{"formula": "amorphous ternary oxide containing indium and gallium in a mole ratio of 1 to 5", "case": "In atom (bonded to 6 O; 3.73 Å from the defect) at an O vacancy (charge 0; the missing O was bonded to 3 Ga; nearest metals Ga at 1.4 Å, Ga at 1.7 Å, Ga at 2.8 Å, Ga at 3.1 Å and Ga at 3.3 Å)", "xc": "HSE06 on r2SCAN geometries", "remark": "such values missed their lab check, which had only other elements; a learned potential made the glass; includes a lasting rearrangement of the glass", "¹¹⁵In C_Q [MHz]": 212}
{"formula": "amorphous ternary oxide containing indium and gallium in a mole ratio of 2 to 1", "case": "In atom (bonded to 7 O; to 6 O without the defect; 3.04 Å from the defect) at an O vacancy (charge +2; the missing O was bonded to 2 In and 1 Ga; nearest metals Ga at 2.0 Å, In at 2.3 Å, In at 2.5 Å, Ga at 2.7 Å and In at 3.0 Å)", "xc": "LAK on r2SCAN geometries", "remark": "such values missed their lab check, which had only other elements; a learned potential made the glass", "¹¹⁵In C_Q [MHz]": -212}
{"formula": "amorphous In-Ga oxide (In:Ga = 1:1)", "case": "In atom (bonded to 6 O; to 5 O without the defect; 2.85 Å from the defect) at an O vacancy (charge +2; the missing O was bonded to 1 In and 2 Ga; nearest metals In at 2.2 Å, Ga at 2.4 Å, Ga at 2.8 Å, In at 2.9 Å and In at 3.4 Å)", "xc": "DFT (r2SCAN)", "remark": "such values missed their lab check, which had only other elements; a learned potential made the glass; includes a lasting rearrangement of the glass", "¹¹⁵In C_Q [MHz]": 292, "EFG asymmetry parameter η": 0.36}
{"formula": "amorphous In-Ga-Zn oxide (In:Ga:Zn = 1:2:1)", "case": "In atom (bonded to 6 O at 2.15 to 2.30 Å), defect-free, quenched sample 6", "xc": "LAK on r2SCAN geometries", "remark": "such values missed their lab check, which had only other elements; a learned potential made the glass", "¹¹⁵In C_Q [MHz]": 196}
{"formula": "amorphous In-Zn oxide (In:Zn = 1:1)", "case": "In atom (bonded to 5 O and 1 H; to 5 O without the defect; 2.15 Å from the defect) at an O vacancy with one H 2.0 Å away (charge -1; as H on metal; the missing O was bonded to 1 In and 3 Zn; the metals nearest to the vacant site are In at 1.6 Å, Zn at 1.9 Å, Zn at 2.1 Å, Zn at 2.6 Å and Zn at 3.3 Å)", "xc": "HSE06 on r2SCAN geometries", "remark": "such values missed their lab check, which had only other elements; a learned potential made the glass; it may ionize in a larger cell; metals trap two of the electrons, and in HSE06 such forms are almost never as stable as charge +1", "¹¹⁵In C_Q [MHz]": -172}
{"formula": "amorphous ternary oxide containing indium and zinc in a mole ratio of 2 to 1", "case": "In atom (bonded to 6 O; to 5 O without the defect; 2.77 Å from the defect) at interstitial H (charge -1; as a hydroxyl; nearest metals Zn at 2.5 Å, Zn at 2.6 Å, In at 2.7 Å, In at 2.8 Å and In at 2.9 Å)", "xc": "LAK on r2SCAN geometries", "remark": "such values missed their lab check, which had only other elements; a learned potential made the glass; metals trap two of the electrons, and in HSE06 such forms are almost never as stable as charge +1; includes a lasting rearrangement of the glass; the sign means little, as η is near 1", "¹¹⁵In C_Q [MHz]": -187}
{"formula": "amorphous phase of In-Ga-Zn-O with 4:1:1 cation stoichiometry", "case": "In atom (bonded to 6 O at 2.12 to 2.29 Å), defect-free, quenched sample 7", "xc": "LAK on r2SCAN geometries", "remark": "such values missed their lab check, which had only other elements; a learned potential made the glass", "¹¹⁵In C_Q [MHz]": -181}
{"formula": "amorphous In-Ga-Zn oxide (In:Ga:Zn = 3:1:1)", "case": "In atom (bonded to 5 O; 3.71 Å from the defect) at an O vacancy holding one H (charge +1; as H on metal; the missing O was bonded to 3 In; nearest metals In at 2.0 Å, In at 2.1 Å, In at 2.3 Å, Zn at 2.8 Å and Ga at 3.3 Å)", "xc": "DFT (r2SCAN)", "remark": "such values missed their lab check, which had only other elements; a learned potential made the glass; includes a lasting rearrangement of the glass", "¹¹⁵In C_Q [MHz]": 240, "EFG asymmetry parameter η": 0.41}
{"formula": "amorphous In-Ga-Zn oxide (In:Ga:Zn = 5:1:3)", "case": "In atom (bonded to 5 O at 2.05 to 2.29 Å), defect-free, quenched sample 6", "xc": "r2SCAN with semicore states", "remark": "such values missed their lab check, which had only other elements; a learned potential made the glass", "¹¹⁵In C_Q [MHz]": 381}
{"formula": "amorphous phase of InGaZnO4 (3 K/ps quench)", "case": "In atom (bonded to 6 O; to 5 O without the defect; 2.65 Å from the defect) at interstitial H (charge +1; as a hydroxyl; nearest metals Ga at 2.5 Å, In at 2.7 Å, Ga at 2.9 Å, In at 3.1 Å and Zn at 3.1 Å)", "xc": "DFT (r2SCAN)", "remark": "such values missed their lab check, which had only other elements; a learned potential made the glass", "¹¹⁵In C_Q [MHz]": -352, "EFG asymmetry parameter η": 0.49}
{"formula": "amorphous phase of In-Ga-Zn-O with 2:1:3 cation stoichiometry", "case": "In atom (bonded to 4 O and 1 H; to 5 O without the defect; 2.07 Å from the defect) at interstitial H (charge -1; as H on metal; nearest metals Ga at 1.6 Å, In at 2.1 Å, In at 2.9 Å, Zn at 3.4 Å and Ga at 3.7 Å)", "xc": "DFT (r2SCAN)", "remark": "such values missed their lab check, which had only other elements; a learned potential made the glass; usually not the lowest form at this charge; includes a lasting rearrangement of the glass; the sign means little, as η is near 1", "¹¹⁵In C_Q [MHz]": 166, "EFG asymmetry parameter η": 0.99}
{"formula": "amorphous phase of In-Ga-Zn-O with 3:2:1 cation stoichiometry", "case": "In atom (bonded to 6 O at 2.14 to 2.28 Å), defect-free, quenched sample 7", "xc": "r2SCAN with semicore states", "remark": "such values missed their lab check, which had only other elements; a learned potential made the glass", "¹¹⁵In C_Q [MHz]": -144}
{"formula": "amorphous phase of In-Ga-Zn-O with 2:1:1 cation stoichiometry", "case": "In atom (bonded to 5 O and 1 H; to 5 O without the defect; 2.30 Å from the defect) at an O vacancy holding one H (charge -1; as H on metal; the missing O was bonded to 1 In, 1 Ga and 1 Zn; nearest metals Ga at 1.5 Å, In at 1.9 Å, Zn at 2.4 Å, Ga at 3.4 Å and Ga at 3.6 Å)", "xc": "DFT (r2SCAN)", "remark": "such values missed their lab check, which had only other elements; a learned potential made the glass; it may ionize in a larger cell; metals trap two of the electrons, and in HSE06 such forms are almost never as stable as charge +1", "¹¹⁵In C_Q [MHz]": -313, "EFG asymmetry parameter η": 0.61}
{"formula": "amorphous In-Ga-Zn oxide (In:Ga:Zn = 1:1:2)", "case": "In atom (with a share of the trapped electrons; neighbours O at 2.09, 2.23, 2.23 and 2.42 Å; nearest metal Zn at 2.74 Å; 4.04 Å from the defect) at interstitial H (charge -1; as a hydroxyl; nearest metals Zn at 2.2 Å, In at 2.4 Å, Zn at 2.4 Å, Zn at 2.7 Å and Zn at 3.0 Å)", "xc": "LAK on r2SCAN geometries", "remark": "such values missed their lab check, which had only other elements; a learned potential made the glass; it may ionize in a larger cell; metals trap two of the electrons, and in HSE06 such forms are almost never as stable as charge +1", "¹¹⁵In C_Q [MHz]": -187, "EFG asymmetry parameter η": 0.38}
{"formula": "amorphous ternary oxide containing indium and zinc in a mole ratio of 1 to 3", "case": "In atom (with a share of the trapped electrons; neighbours O at 2.20, 2.28, 2.29 and 2.31 Å; nearest metal Zn at 2.73 Å; 1.7 Å from the defect) at an O vacancy with one H 3.4 Å away (charge -1; as H on metal; the missing O was bonded to 3 In and 1 Zn; the metals nearest to the vacant site are In at 1.7 Å, Zn at 2.0 Å, Zn at 2.2 Å, Zn at 2.7 Å and Zn at 3.0 Å)", "xc": "LAK on r2SCAN geometries", "remark": "such values missed their lab check, which had only other elements; a learned potential made the glass; it may ionize in a larger cell; metals trap two of the electrons, and in HSE06 such forms are almost never as stable as charge +1", "¹¹⁵In C_Q [MHz]": -218, "EFG asymmetry parameter η": 0.47}
{"formula": "amorphous-phase In2O3", "case": "In atom (bonded to 5 O at 2.07 to 2.23 Å), defect-free, quenched sample 6", "xc": "r2SCAN with semicore states", "remark": "such values missed their lab check, which had only other elements; a learned potential made the glass; the sign means little, as η is near 1", "¹¹⁵In C_Q [MHz]": 256}
{"formula": "amorphous In-Zn oxide (In:Zn = 5:1)", "case": "In atom (bonded to 5 O at 2.02 to 2.23 Å), defect-free, quenched sample 6", "xc": "LAK on r2SCAN geometries", "remark": "such values missed their lab check, which had only other elements; a learned potential made the glass", "¹¹⁵In C_Q [MHz]": 164}
{"formula": "amorphous In-Ga-Zn oxide (In:Ga:Zn = 10:1:1)", "case": "In atom (bonded to 5 O; 2.79 Å from the defect) at an O vacancy with one H 2.7 Å away (charge -1; as H on metal; the missing O was bonded to 3 In; the metals nearest to the vacant site are Ga at 1.6 Å, In at 2.1 Å, In at 2.1 Å, In at 2.2 Å and In at 3.9 Å)", "xc": "DFT (r2SCAN)", "remark": "such values missed their lab check, which had only other elements; a learned potential made the glass; it may ionize in a larger cell; metals trap two of the electrons, and in HSE06 such forms are almost never as stable as charge +1", "¹¹⁵In C_Q [MHz]": -173, "EFG asymmetry parameter η": 0.12}
{"formula": "amorphous ternary oxide containing indium and gallium in a mole ratio of 1 to 2", "case": "In atom (with a share of the trapped electrons; neighbours O at 2.09, 2.17, 2.17, 2.23 and 2.35 Å; nearest metal Ga at 2.73 Å; 4.86 Å from the defect) at interstitial H (charge -1; as a hydroxyl; nearest metals Ga at 2.4 Å, Ga at 2.5 Å, Ga at 2.5 Å, In at 2.9 Å and Ga at 3.2 Å)", "xc": "HSE06 on r2SCAN geometries", "remark": "such values missed their lab check, which had only other elements; a learned potential made the glass; metals trap two of the electrons, and in HSE06 such forms are almost never as stable as charge +1", "¹¹⁵In C_Q [MHz]": -116, "EFG asymmetry parameter η": 0.32}
{"formula": "amorphous ternary oxide containing indium and zinc in a mole ratio of 1 to 2", "case": "In atom (bonded to 6 O at 2.10 to 2.51 Å), defect-free, quenched sample 6", "xc": "LAK on r2SCAN geometries", "remark": "such values missed their lab check, which had only other elements; a learned potential made the glass; the sign means little, as η is near 1", "¹¹⁵In C_Q [MHz]": -234}
{"formula": "amorphous phase of In-Ga-Zn-O with 2:1:2 cation stoichiometry", "case": "In atom (neighbours O at 2.00, 2.06, 2.14, 2.19 and 2.33 Å; nearest metal Zn at 2.84 Å; 2.23 Å from the defect) at an O vacancy (charge +2; the missing O was bonded to 2 In and 1 Ga; nearest metals Ga at 2.0 Å, In at 2.2 Å, In at 2.5 Å, Ga at 3.3 Å and Zn at 3.6 Å)", "xc": "DFT (r2SCAN)", "remark": "such values missed their lab check, which had only other elements; a learned potential made the glass; includes a lasting rearrangement of the glass", "¹¹⁵In C_Q [MHz]": -353, "EFG asymmetry parameter η": 0.25}
{"formula": "amorphous In-Zn oxide (In:Zn = 1:5)", "case": "In atom (bonded to 4 O at 1.98 to 2.14 Å), defect-free, quenched sample 5", "xc": "LAK on r2SCAN geometries", "remark": "such values missed their lab check, which had only other elements; a learned potential made the glass; the sign means little, as η is near 1", "¹¹⁵In C_Q [MHz]": -288}
{"formula": "amorphous phase of In-Ga-Zn-O with 3:1:2 cation stoichiometry", "case": "In atom (with a share of the trapped electrons; neighbours O at 2.15, 2.17 and 2.41 Å; nearest metal Zn at 2.99 Å; 1.99 Å from the defect) at an O vacancy holding one H (charge -1; as H on metal; the missing O was bonded to 1 In and 3 Zn; nearest metals Zn at 1.7 Å, Zn at 1.9 Å, In at 2.0 Å, Zn at 2.1 Å and Zn at 3.3 Å)", "xc": "LAK on r2SCAN geometries", "remark": "such values missed their lab check, which had only other elements; a learned potential made the glass; it may ionize in a larger cell; metals trap two of the electrons, and in HSE06 such forms are almost never as stable as charge +1; the sign means little, as η is near 1", "¹¹⁵In C_Q [MHz]": 276, "EFG asymmetry parameter η": 0.98}
{"formula": "amorphous ternary oxide containing indium and gallium in a mole ratio of 3 to 1", "case": "In atom (bonded to 5 O; to 6 O without the defect; 2.51 Å from the defect) at an O vacancy (charge +2; the missing O was bonded to 2 In and 1 Ga; nearest metals Ga at 2.0 Å, In at 2.5 Å, In at 3.0 Å, In at 3.2 Å and Ga at 3.4 Å)", "xc": "DFT (r2SCAN)", "remark": "such values missed their lab check, which had only other elements; a learned potential made the glass; includes a lasting rearrangement of the glass", "¹¹⁵In C_Q [MHz]": -280, "EFG asymmetry parameter η": 0.53}